Co$_8$Pd [I4/mmm, no. 139] was studied in optB88-vdW, where its average DOS within approximately ±0.2 eV of the Fermi level equals 1.133 states/eV per atom, its electron spin polarization in an energy window around E$_F$ equals -74.35 % and its highest spin magnetic moment among all atomic sites equals 1.674 Bohr magnetons.
Within optB88-vdW, Ti2RuMoN4 [P-6m2] is found to have an average DOS within approximately ±0.2 eV of the Fermi level of 0.565 states/eV per atom.
AgMgSrZn [R3m, no. 160] was studied in DFT (PBEsol), where its average DOS within approximately ±0.2 eV of the Fermi level equals 0.540 states/eV per atom, its mean Fermi speed equals 6.402 10⁵ m/s, its polycrystalline shear modulus in the Voigt-Reuss-Hill approximation equals 17.67 GPa, its Young's modulus (Voigt–Reuss–Hill average) equals 45.59 GPa, its elastic stiffness coefficient c$_{11}$ equals 82.85 GPa and its elastic stiffness coefficient c$_{12}$ equals 35.74 GPa.
WAlO4 [Cmmm] (+1.2% biaxial strain in the (010) plane) was studied in DFT (LDA), where its average DOS within approximately ±0.2 eV of the Fermi level equals 0.228 states/eV per atom.
Within AM05, AsNiRh [F$\bar{4}$3m, no. 216] is found to have an average DOS within approximately ±0.2 eV of the Fermi level of 0.600 states/eV per atom and a mean Fermi speed of 4.210 10⁵ m/s.
MoSi$_6$Zr [P4/mmm, no. 123] was studied in BEEF-vdW, where its average DOS within approximately ±0.2 eV of the Fermi level equals 0.609 states/eV per atom, its electron spin polarization in an energy window around E$_F$ equals -6.13 % and its highest spin magnetic moment among all atomic sites equals 0.385 Bohr magnetons.
Within HSEsol+SOC, CuPd$_3$ [Pmm2, no. 25] is found to have an average DOS within approximately ±0.2 eV of the Fermi level of 0.657 states/eV per atom and a mean Fermi speed of 4.184 10⁵ m/s.
F$_3$OW [Cmcm, no. 63] was studied in hybrid DFT (HSE06), where its average DOS within approximately ±0.2 eV of the Fermi level equals 0.468 states/eV per atom.
Within hybrid DFT (HSE06), Ca$_3$Ge$_4$Sr [Cm, no. 8] (+1% uniaxial strain along [100]) is found to have an average DOS within approximately ±0.2 eV of the Fermi level of 0.302 states/eV per atom, a strain energy of 0.538 meV atom⁻¹ and a uniaxial stress (tension positive) of 0.745 GPa.
Within optPBE-vdW, Ag3Zn [P63/mmc] is found to have an average DOS within approximately ±0.2 eV of the Fermi level of 0.261 states/eV per atom.
Ta3Cu2 [I4/mmm] (on the lattice of V3Cu2) was studied in HSE12s, where its average DOS within approximately ±0.2 eV of the Fermi level equals 0.406 states/eV per atom.
Ti$_5$W$_4$ [P$\bar{3}$m1, no. 164] (on the lattice of V5W4) was studied in DFT (PBEsol), where its average DOS within approximately ±0.2 eV of the Fermi level equals 1.317 states/eV per atom.
Within LDA+SOC, Se$_3$SnTeZr [P3m1, no. 156] (on the lattice of ZrPtSe3Te) is found to have an average DOS within approximately ±0.2 eV of the Fermi level of 0.245 states/eV per atom.
Ga4PN2Sb [Pm] was studied in DFT (LDA) (remark: doubtful: it relaxed to a cell whose proportions differ from the given one's by over 8%), where its average DOS within approximately ±0.2 eV of the Fermi level equals 0.156 states/eV per atom.
Within DFT (LDA), Co$_2$NiTi [P4/mmm, no. 123] is found to have an average DOS within approximately ±0.2 eV of the Fermi level of 0.975 states/eV per atom, a mean Fermi speed of 2.346 10⁵ m/s, an electron spin polarization in an energy window around E$_F$ of -51.10 % and a highest spin magnetic moment among all atomic sites of 0.854 Bohr magnetons.
Within hybrid DFT (HSE06), Ta2HfW5 [P-4m2] is found to have an average DOS within approximately ±0.2 eV of the Fermi level of 0.607 states/eV per atom.